Simulation summary

La$_{3}$Pd$_{2}$Au$_{3}$ (Cmcm) by PET-OMAD-S (machine-learned potential) => enthalpy of formation -0.83 eV per atom
Lu$_{4}$Te$_{3}$S$_{4}$ (C2/m) by DFT (r2SCAN) => enthalpy of formation -1.88 eV per atom